BaSrIrO₄ (space group No. 107) (-1% biaxial strain in the (001) plane) was studied in SevenNet-0 (machine-learned potential), where its E(ε) − E(0) equals 1.717 meV atom⁻¹ and its mean in-plane stress σ∥ (positive = tensile) equals -1.910 GPa. Within SevenNet-0+D3(BJ) (machine-learned potential), GeSi₂N₄ (space group No. 6) (+3% uniaxial strain along [100], other dimensions held) is found to have an E(ε) − E(0) of 10.33 meV atom⁻¹ and a uniaxial stress (+ tensile, − compressive) of 9.896 GPa. Fe2GeSi (space group P-6m2) (+3% biaxial strain in the (0001) plane) was studied in MACE-MPA-0 (machine-learned potential), where its E(ε) − E(0) equals 23.48 meV atom⁻¹ and its mean in-plane stress σ∥ (positive = tensile) equals 8.376 GPa. CuFeSe₂ (space group No. 111) (-3% biaxial strain in the (001) plane) was studied in SevenNet-0 (machine-learned potential), where its E(ε) − E(0) equals 3.990 meV atom⁻¹ and its mean in-plane stress σ∥ (positive = tensile) equals -1.042 GPa. 8H-ZnS (-0.5% biaxial strain in the (10-10) plane) was studied in PBEsol, where its E(ε) − E(0) equals 0.486 meV atom⁻¹ and its mean in-plane stress σ∥ (positive = tensile) equals -0.693 GPa. Within MACE-MPA-0 (machine-learned potential), NaFe₂O₃ (space group No. 164) (-0.75% uniaxial strain along [1-100]) (remark: not the ground state) is found to have an E(ε) − E(0) of 0.261 meV atom⁻¹ and a uniaxial stress (+ tensile, − compressive) of -1.007 GPa. SnGe₁₃ (space group No. 8) (-2% biaxial strain in the (010) plane) was studied in LDA, where its E(ε) − E(0) equals 9.550 meV atom⁻¹ and its mean in-plane stress σ∥ (positive = tensile) equals -3.479 GPa. monoclinic TiO (-1% biaxial strain in the (001) plane) was studied in PBEsol, where its E(ε) − E(0) equals 2.950 meV atom⁻¹ and its mean in-plane stress σ∥ (positive = tensile) equals -4.556 GPa. zinc-blende ZnSe (space group No. 216) (+1% biaxial strain in the (001) plane) was studied in RPBE+D3, where its E(ε) − E(0) equals 0.787 meV atom⁻¹ and its mean in-plane stress σ∥ (positive = tensile) equals 0.647 GPa. Within PBEsol, InGaPSb (space group Pmm2) (-2.4% biaxial strain in the (100) plane) is found to have an E(ε) − E(0) of 11.97 meV atom⁻¹ and a mean in-plane stress σ∥ (positive = tensile) of -2.918 GPa. KLaNb₂O₆ (space group No. 123) (+1% biaxial strain in the (100) plane) was studied in MACE-MPA-0 (machine-learned potential), where its E(ε) − E(0) equals 2.900 meV atom⁻¹ and its mean in-plane stress σ∥ (positive = tensile) equals 3.372 GPa. Within GFN1-xTB (tight binding), fluorite-type CoSi2 (space group Fm-3m) (-4.5% biaxial strain in the (001) plane) is found to have an E(ε) − E(0) of 23.45 meV atom⁻¹ and a mean in-plane stress σ∥ (positive = tensile) of -5.704 GPa.